YZnAsO in P4/nmm, As on O's site by DD-RSH-CAM (remark: further charges may be stable) => (+2/+1) level relative to the valence band maximum 0.30 eV, (+2/+1) level's depth below the conduction band minimum 1.56 eV, (+1/0) level relative to the valence band maximum 0.90 eV, donor ionization energy (+1/0) 0.96 eV, acceptor ionization energy (0/-1) 1.39 eV, (0/-1) level's depth below the conduction band minimum 0.47 eV
monoclinic hafnium dioxide, Cu–N complex (Cu_i–N_O) by DFT (r2SCAN) => (+4/+2) level relative to the valence band maximum 0.29 eV, (+2/+1) level relative to the valence band maximum 1.20 eV, (+1/0) level relative to the valence band maximum 1.51 eV
BaFeN2 in Cmce, (110) surface, ending in BaN over N by DFT (r2SCAN) => γ_surf 0.96 J/m2
Al1 In1 Sb2 in R3m, Sb-site vacancy (V_Sb), Wyckoff position 3a (0, 0, 0.62) by r2SCAN+rVV10 with HSE06 band edges (remark: further charges may be stable) => ZPL energy for electron capture by the 0 charge state 0.81 eV, relaxation energy for electron capture in charge state 0 0.10 eV, mean phonon energy ħω for electron capture at q = 0 19 meV, classical barrier height Eb for radiationless electron capture at defect charge 0 1.20 eV, peak emission energy Eem for electron capture at charge 0 (if radiative) 0.71 eV, free-to-bound emission linewidth at room temperature (electron capture in charge state 0) 0.18 eV